Calculated properties

Within DFT-r2SCAN, interstitial Sb in amorphous SiBCN containing 8% H (charge -1, mean over cells' lowest sites) (remark: the glass is a bond-switching model; the guest binds to a flaw of the glass in some cells; charge or spin leaves the guest in some cells; an electronic state is unsure) is found to have a Bader charge of Sb of 0.25 e and a net spin moment of 0.0 μB.

Vacancy-mediated Sb diffusion in Ta2N (space group P-31m, no. 162) (on Ta's site, paired with a vacancy of Ta) was studied in DFT-r2SCAN, where its Bader charge of Sb (at the transition state) equals -0.02 e, its magnetic moment of Sb (at the transition state) equals 0 μB, its relaxation volume (at the transition state) equals 4.4 Å³, its shortest Sb-N distance (at the transition state) equals 2.25 Å and its shortest Sb-Ta distance (at the transition state) equals 2.82 Å.

Sb_i in amorphous Ta4N (relaxed from the largest voids, mean over sites) was studied in DFT-r2SCAN (remark: a learned potential made the glass), where its Bader charge of Sb (at the easiest hop's saddle) equals -1.03 e, its Bader volume of Sb (at the easiest hop's saddle) equals 23.6 Å³, its magnetic moment of Sb (at the easiest hop's saddle) equals 0 μB and its distance from Sb to its nearest atom (at the easiest hop's saddle) equals 2.64 Å.

Within DFT-r2SCAN, a Sc(Ga) center in GaSb (charge 0, atom: Sb with 3 Ga at 2.64 to 2.65 Å and 1 Sc at 2.81 Å, 2.8 Å from the defect) is found to have a Bader charge of Sb (ground state) of -0.66 e and a change in the Bader charge of Sb (from the perfect crystal) of -0.35 e.

Within DFT-r2SCAN, vacancy-mediated Sb diffusion in NiSi (space group Pnma, no. 62) (on Si's site, paired with a vacancy of Si, axes b < a < c) is found to have a Bader charge of Sb (in the lowest state) of 0.37 e, a magnetic moment of Sb (in the lowest state) of 0 μB, a relaxation volume (in the lowest state) of 4.5 Å³, a shortest Sb-Ni distance (in the lowest state) of 2.39 Å and a shortest Sb-Si distance (in the lowest state) of 2.71 Å.

Sb_i in amorphous La2O3 (charge 0, mean over cells' lowest sites) was studied in DFT-r2SCAN (remark: a learned potential made the glass), where its Bader charge of Sb equals -0.01 e and its net spin moment equals 1 μB.

Vacancy-mediated Sb diffusion in NiSi2 (space group Fm-3m, no. 225) (on Si's site, paired with a vacancy of Si) was studied in DFT-r2SCAN, where its Bader charge of Sb (at the transition state) equals 0.33 e, its magnetic moment of Sb (at the transition state) equals 0 μB, its relaxation volume (at the transition state) equals 6.0 Å³, its shortest Sb-Ni distance (at the transition state) equals 2.42 Å and its shortest Sb-Si distance (at the transition state) equals 2.80 Å.

Within DFT-r2SCAN, a Sb(Al) center in RuAl (space group Pm-3m, no. 221) is found to have a Bader charge of Sb of 0.44 e, a magnetic moment of Sb of 0 μB, a shortest Sb-Ru distance of 2.61 Å and a shortest Sb-Al distance of 3.04 Å.

Within DFT-r2SCAN, Sb migration by the vacancy mechanism in IrAl (space group Pm-3m) (on Ir's site, paired with a vacancy of Ir) is found to have a Bader charge of Sb (at the transition state) of -0.27 e, a magnetic moment of Sb (at the transition state) of 0 μB, a relaxation volume (at the transition state) of 16.2 Å³, a shortest Sb-Ir distance (at the transition state) of 2.66 Å and a shortest Sb-Al distance (at the transition state) of 2.68 Å.

an isolated Sb atom dissolved in sp²-bonded a-BN (charge 0, mean over cells) was studied in DFT-r2SCAN (remark: the glass is a bond-switching model; the guest binds to a flaw of the glass in some cells), where its Bader charge of Sb (at the start of migration) equals 0.65 e, its net spin moment (at the start of migration) equals 1 μB, its distance from Sb to its nearest atom (at the start of migration) equals 2.16 Å and its strain energy of the glass (at the start of migration) equals 0.14 eV.

Within DFT-r2SCAN, antimony on an osmium site at an I2-type (0001) stacking fault in Os (space group P63/mmc, no. 194) is found to have a Bader charge of Sb (on the site nearest the fault plane) of 0.56 e, a distance from Sb to its nearest atom (on the site nearest the fault plane) of 2.779 Å, a Bader charge of Sb (far from the fault) of 0.67 e, a distance from Sb to its nearest atom (far from the fault) of 2.738 Å and a relaxation volume (far from the fault) of 5.3 Å³.

An added Sb atom in NbC (space group Fm-3m) (having taken the site of one C, which it pushed off) was studied in DFT-r2SCAN, where its Bader charge of Sb equals -0.69 e, its magnetic moment of Sb equals 0 μB, its relaxation volume equals 30.9 Å³, its shortest Sb-Nb distance equals 2.53 Å and its shortest Sb-C distance equals 3.05 Å.

Within DFT-r2SCAN, migration of the Sb interstitial in Nb2N (space group P-31m, no. 162) is found to have a Bader charge of Sb (in the lowest state) of -0.97 e, a magnetic moment of Sb (in the lowest state) of 0 μB, a relaxation volume (in the lowest state) of 29.0 Å³, a shortest Sb-Nb distance (in the lowest state) of 2.54 Å and a shortest Sb-N distance (in the lowest state) of 2.95 Å.

Migration of the Sb interstitial in WN (space group Pm-3m, no. 221) was studied in DFT-r2SCAN, where its Bader charge of Sb (in the lowest state) equals 1.31 e, its magnetic moment of Sb (in the lowest state) equals 0 μB, its relaxation volume (in the lowest state) equals 13.6 Å³ and its shortest Sb-N distance (in the lowest state) equals 2.11 Å.